Simulation summary

compound; symmetry; case; method; remark; result
fluorine-passivated α-Al2O3(0001) with 15.3 fluorine atoms per nm²; -; ligand transfer F* + SiFCl3 → Cl* + SiF2Cl2, which hands Cl to a top Al atom (originally bonded to 3 O and 3 F), surface unit cell of 1.37 nm²; rev-vdW-DF2//r²SCAN+rVV10; not checked against measurements; "pre-reaction adsorption energy, negative for a bound state -0.25 eV; reaction energy from the separated reactants to the separated products, in the surface's lowest form found 0.61 eV"
a 5-atom Co cluster on α-cristobalite SiO2(101) with 4.9 NH2 per nm²; -; lowest form found, unreacted with the surface; DFT-PBEsol; "the same calculation in r2SCAN+rVV10 missed its lab check; may include a change of the surface itself; rests on an intact structure that is metastable against reacting with the surface; the surface is metastable, as it has a lower form"; "reaction energy for cluster(N) → cluster(N−1) + isolated adatom, all adsorbed 1.50 eV; splitting energy into 3-atom + 2-atom adsorbed clusters 2.82 eV"
clean InAs(111)B-2×2; -; reaction Ga(C2H5)3(g) → Ga(C2H5)2* + C2H5* (dissociative adsorption) at two atoms of one trimer (bare As and bare As), 1.92 nm² cell; r²SCAN+rVV10; "this method missed its lab check on barriers; other bonds change too"; reverse activation energy 0.72 eV
gas-phase dissociation SnCl2(NMe2) → SnCl2 + NMe2; -; -; CCSD(T)//ωB97X-D3(BJ); not checked against measurements; bond dissociation energy at 0 K 1.05 eV
beta-gallium oxide; -; V_O-C_O, O sites: CN = 4 to Ga, d_avg = 2.01 Å, and CN = 3 to Ga, d_avg = 1.87 Å, M = 1 μB (q = +3), 0 μB (q = +2); DD-r²SCAN; "one charge is never the lowest (negative U); the pair isn't bound at some charges; the host also self-traps holes; such values missed their lab check"; "vertical PL energy, valence band hole captured by the defect at q = +2 0.65 eV; vertical optical transition energy for hole ionization at q = +3 3.29 eV"
mono-Cl-terminated Si(100)-(2×1) (one Cl bonded to each dimer atom); -; "etch step Cl(g) → Cl (on its neighbour Si), with the surface's C-Si (the named bond) parted (the first reaction of Cl• near the C-Si dimer bond of (*Si)2(*SiCl)CCl; C in place of the reacting Si atom), surface unit cell of 1.18 nm²"; r²SCAN+rVV10; without the halogen atom's spin-orbit coupling; ΔZPE_ads (before reaction) 0.01 eV
isolated Ca atom dissolved interstitially in an amorphous Si-rich SiN:H dielectric (H atomic fraction 13%); -; charge +2, Fermi level at the gap centre, ⟨lowest-energy site⟩ averaged over the simulation cells; r²SCAN+rVV10 on r²SCAN geometries; "not checked against measurements; the glass is a bond-switching model"; "insertion energy relative to bulk Ca -0.97 eV; E_sol (ref. free Ca atom) -3.20 eV"
clean Rh(111) single-crystal surface; -; ordered monolayer of the phosphonic acid C11H25O3P (R-PO(OH)2 → RPO3H* + ½ H2, R = undecyl), 4.6 molecules/nm², 2 per cell; optB88-vdW on rev-vdW-DF2 geometries; "this kind of calculation missed its lab check; such changes were mostly too negative; noisy by about 0.05 eV"; work function change upon coating -1.50 eV
lone Ru adatom on two epitaxial Zn monolayers strained to the in-plane lattice of the underlying Cu(100); -; -; r²SCAN+rVV10; "a lower site may have been missed; the adatom is metastable, as it's lower once it enters or rearranges the surface; the adatom is partly embedded, or the surface buckles under it; probably depends on the cell's size; the added element's arrangement is assumed"; ΔE for adatom–surface atom exchange -1.999 eV
monoclinic ZrO2; P21/c; Cl on O's site next to Ge on Zr's site, charge 0, spin 1/2, on the O site with 3 Zr at a mean 2.09 Å, about C1 symmetry, nucleus: Zr with 6 O at 2.05 to 2.24 Å and 1 Cl at 2.44 Å, 4.57 Å from the atom with the most spin; DD-PBE0 on HSE06 geometries; "this charge is never the stable one; the isotropic part is numerically unsure by about 3 MHz; the isotropic part lacks core polarization"; ⁹¹Zr Fermi contact term A_iso -9.46 MHz
the reaction Al(CH3)3* → Al(CH3)2* + CH3* on Al-terminated D023-ZrAl3(110); -; -; r²SCAN+rVV10//rev-vdW-DF2; this method puts whole depositions too far uphill; surface reaction energy ΔE, each adsorbate in its own cell 0.13 eV
amorphous Ga-Zn oxide (Ga:Zn = 5:1); -; "Ga atom (neighbours O at 1.84, 1.84 and 1.87 Å; H at 1.60 Å; nearest metal Zn at 2.97 Å; 1.6 Å from the defect) at an O vacancy holding one H (charge +1; as H on metal; the missing O was bonded to 3 Ga; nearest metals Ga at 1.9 Å, Ga at 2.0 Å, Ga at 2.3 Å, Ga at 3.4 Å and Ga at 3.4 Å)"; LAK ΔSCF on r²SCAN geometries; "not checked against measurements; a learned potential made the glass; without the cell's charged background, about 0.2 eV higher per unit of positive charge"; Ga 2p core-level binding energy shift relative to the Ga average in the defect-free film 0.25 eV
Cl transfer to the surface (TiCl4* → TiCl3* + Cl*) on the Al-terminated Al3Ti(110) slab with a preadsorbed H layer of 17.1 atoms nm⁻²; -; 1.4 nm² surface supercell; optB88-vdW//rev-vdW-DF2; "the same calculation in rev-vdW-DF2 missed its lab check on clean surfaces' barriers; the search may have missed a lower arrangement of the layer; it binds differently on the clean surface"; change in transition-state energy from the clean surface, with both energies relative to the gas 0.50 eV
tetragonal strontium titanate; -; V_O-Al_Ti, charge +2, spin 1/2, on the O site with 4 Sr and 2 Ti at a mean 2.49 Å, about C1 symmetry, nucleus: Sr with 11 O at 2.63 to 2.88 Å, 2.78 Å from the atom with the most spin, mean of 2 alike; DD-PBE0 on HSE06 geometries; "some of the distortion may be the host's own; the isotropic part lacks core polarization"; "isotropic ⁸⁷Sr hyperfine coupling constant 1.00 MHz; dipolar hyperfine coupling constant T of ⁸⁷Sr (A∥ = a_iso + 2T) -0.33 MHz"
wurtzite GaN; P63mc; Li on Ga's site next to Mn on Ga's site, charge 0, spin 1, about Cs symmetry, nucleus: Ga with 4 N at 1.93 to 2.02 Å, 3.19 Å from the atom with the most spin; DD-PBE0 on HSE06 geometries; the isotropic part lacks core polarization; "gallium-69 contact hyperfine constant 22.7 MHz; ⁶⁹Ga anisotropic hyperfine parameter b (A∥ = a + 2b) 1.35 MHz"
orthorhombic Hf0.5Zr0.5O2(100) on amorphous SiO2; -; "Zr atom (bonded to 7 O at 2.05 to 2.45 Å; 2.4 Å from the defect's centre; 4.2 Å into the orthorhombic Hf0.5Zr0.5O2 from the interface) at an O vacancy (charge +2; 3.0 Å into the orthorhombic Hf0.5Zr0.5O2 from the interface) in a stack"; HSE06 ΔSCF; "atoms' shifts narrowly missed their lab check; one small model of the interface; the alloy is an ordered stand-in"; XPS binding-energy shift of Zr 3d from the same atom's defect-free value 0.39 eV
amorphous mixed oxide of indium, gallium and zinc in the atomic proportions 4:1:1; -; "O atom (neighbours Zn at 1.96 Å (which has 4 O), In at 2.13 Å (5 O), In at 2.16 Å (4 O), In at 2.24 Å (5 O); 2.76 Å from the defect) at an O vacancy holding one H (charge +1; as H on metal; the missing O was bonded to 3 In; nearest metals In at 2.1 Å, In at 2.2 Å, In at 2.2 Å, In at 3.0 Å and In at 3.5 Å)"; DFT-r2SCAN; "such values missed their lab check; a learned potential made the glass"; "¹⁷O quadrupole coupling constant (C_Q) 0.75 MHz; quadrupole asymmetry parameter η 0.40"
H diffusion along the coincidence interface of Cu(111) with β-Si3N4(0001); -; matched at 9:1 surface cells, rotated by 0°, Si3N4 strained by -0.3% and -0.3%; DFT-r2SCAN; "this method missed its lab check; an idealized interface"; E_segr vs the solute in its ground-state site in bulk Cu (<0 = bound) -0.46 eV
Ir(111), with a quarter layer of O in fcc hollows (2×2); -; "Cl atom (in Cl4Mo; bonded to Mo, and to Ir of the surface; Cl-Mo 2.81 Å, Cl-surface Ir 2.40 Å) of reacted MoCl5 (split into Cl4Mo (on Ir and O) and Cl (on Ir)), coverage 0.98 per nm²"; RPBE ΔSCF on r²SCAN+rVV10 geometries; "its lab check passed, but had no case like this; other products may be lower"; Cl 2p3/2 core-level binding energy (CLBE, Fermi-level reference, aligned to one measured peak) 197.60 eV
tetragonal Cd2Cu9Ca; No. 127; r2SCAN-optimized geometry; PBEsol + Boltzmann transport with a constant mean free path; not checked against measurements; "[ρ(B) − ρ(0)]/ρ(0) (orbital, B ⊥ J, mean of three axes, Bλ = 100 T nm) 9.2 %; [ρ(B) − ρ(0)]/ρ(0) (orbital, B ⊥ J, mean of three axes, Bλ = 1000 T nm) 120 %; relative resistivity change from orbital motion in a longitudinal magnetic field, averaged over three axes at Bℓ = 100 T nm 5.1 %; relative resistivity change from orbital motion in a longitudinal magnetic field, averaged over three axes at Bℓ = 1000 T nm 48 %"
N on O's site near the interface of amorphous HfO2 on amorphous InGaZn4O7; -; 2.9 Å into the amorphous InGaZn4O7 from interface 2, at a site bonded to 1 Ga + 3 Zn; DFT-HSE06; "one site in one model; includes a wider rearrangement of the stack; not converged with the cell's size; its depth differs with its charge; this method missed its lab check"; "E(+5/+4) − EV, with EV of amorphous InGaZn4O7 1.04 eV; E_CBM(a-InGaZn4O7) − ε(+5/+4) 1.43 eV; E(+5/+4) − EV, with EV of amorphous HfO2 1.07 eV; E_CBM(a-HfO2) − ε(+5/+4) 4.49 eV"
gallium phosphide; -; H_i-Mg_Ga, charge -1, spin 1/2, about Cs symmetry, nucleus: Ga with 4 P at 2.37 to 2.49 Å, with the most spin; DFT-HSE06; "this charge is never the stable one; the isotropic part lacks core polarization"; "gallium-69 contact hyperfine constant 1539 MHz; ⁶⁹Ga anisotropic hyperfine parameter b (A∥ = a + 2b) 48.0 MHz"
tetragonal niobium arsenide; No. 109; substrate-free layer, 2.95 nm thick, parallel to the (001) plane, asymmetric slab of 20 atomic layers, ordered H adlayer (8.3 atoms/nm²) on the Nb-terminated top surface; PBEsol on rescaled r²SCAN geometries; this method missed its lab check on elements' work functions; mean work function φ (upper and lower surfaces) 5.16 eV
amorphous mixed oxide of indium, gallium and zinc in the atomic proportions 2:3:1; -; "In atom (bonded to 5 O; 3.65 Å from the defect) at interstitial H (charge +1; as a hydroxyl; nearest metals Ga at 2.5 Å, In at 2.7 Å, In at 2.9 Å, Zn at 3.1 Å and Ga at 3.1 Å)"; LAK on r²SCAN geometries; "such values missed their lab check, which had only other elements; a learned potential made the glass"; indium-115 quadrupolar coupling C_Q -233 MHz
Pca2_1 Hf0.5Zr0.5O2:Sr with 3.12% Sr on the cation sublattice and 1.56% compensating plus 1.56% uncompensated V_O on the O sublattice; -; no applied stress, Zr16Hf15SrO62 quasirandom supercell (one configuration), homogeneous reversal via polar-spacer layer interchange; r²SCAN+rVV10; "this method missed its lab check; real films switch at far lower fields"; "forward-switching intrinsic Ec, from the steepest gradient of the energy–polarization path 10.0 MV/cm; homogeneous-switching coercive field from the path's steepest slope, backward 8.4 MV/cm"
cubic boron arsenide; No. 216; point defect Ir_B; DFT-HSE06; "spin-orbit coupling matters here, and is left out; less sure for a partly filled d or f shell; a charge may not be stable"; "(+/2+) level relative to the valence band maximum 0.07 eV; (+/2+) level's depth below the conduction band minimum 1.76 eV"
amorphous In2O3 (a-In2O3); -; O atom (of those within 4 Å) whose 1s level changes most at an O vacancy holding two H (charge 0); LAK on r²SCAN geometries; "such values missed their lab check; a learned potential made the glass; some sites aren't minima in HSE06; some sites include a lasting rearrangement of the glass"; "mean absolute nuclear quadrupole coupling constant C_Q of oxygen-17 across 7 sites 3.08 MHz; smallest absolute ¹⁷O quadrupole coupling constant C_Q among 7 sites 1.49 MHz; ¹⁷O NMR quadrupolar coupling magnitude abs(C_Q), highest of 7 sites 5.12 MHz; standard deviation (1σ) of the magnitude of the ¹⁷O quadrupolar coupling constant C_Q over 7 sites 1.16 MHz; mean ¹⁷O abs(C_Q), 3 sites bonded to 3 In 3.96 MHz; mean ¹⁷O abs(C_Q), 4 sites bonded to 4 In 2.42 MHz"
1L MoS2 with 1.4 F_S substitutions per nm²; -; recoil ejection of F from the surface, 1.40 nm² slab at 0 K, F launched along the outward normal from 0.27 Å below the top atom, 3 bonds to substrate Mo; DFT-r2SCAN; -; "mean F–Mo anchoring bond length, pre-kick 2.31 angstrom; Bader partial charge on the recoil fluorine atom before it is kicked -0.69 e; avg. Bader charge (bonded Mo neighbors, pre-kick) 1.19 e"
zinc selenide; -; N_Se-In_Zn, charge 0, C3v symmetry, local vibrational mode: the 2nd highest of 2, 2-fold degenerate; RPBE at r²SCAN's lattice; -; harmonic frequency calculated in the 64-atom host supercell with one k-point 510 cm⁻¹
hydrogen transfer to the surface (SiH3CH3* → SiH2CH3* + H*) on tetragonal MoSi2(112) with Si termination and an initial Si adatom density of 16.9 nm⁻²; -; 1.24 nm² surface supercell; rev-vdW-DF2; "the layer has a lower arrangement that the search missed; the surface itself rearranges; counts from the reactant's rearranged layer"; "r(Si···H) of the scissile bond in the transition structure 1.64 angstrom; modulus of the imaginary harmonic frequency of the transition structure on a rigid slab 248 cm⁻¹; Bader charge on the adsorbate in the transition state (net) -0.10 e; zero-point energy correction to the forward activation energy -0.07 eV"
hexagonal cobalt; No. 194; randomly distributed B interstitials, defect-to-lattice-site ratio 12.0:100, initial spin moments aligned parallel, no thermal displacements, directional average, majority and minority spin channels as parallel resistors; PBEsol + Kubo-Greenwood; "not checked against measurements; spin mixing could raise it; functionals differ widely on it; from only two cells; many defects may have changed form on relaxing; a cell changed shape, which a film might not allow"; "residual resistivity ρ0 48.9 micro-ohm cm; residual resistivity per unit defect concentration 4.1 μΩ cm per % of sites"
an O vacancy near the interface of orthorhombic HfO2(100) on amorphous SiO2; -; 0.7 Å into the orthorhombic HfO2 from interface 1; TASK; "one site in one model; shallow levels aren't counted; the defect moves or rebonds away from this site"; "thermodynamically stable charge state at EF = E_VBM of orthorhombic HfO2 2 e; lowest-energy charge state with the Fermi level at the conduction-band minimum of orthorhombic HfO2 -2 e"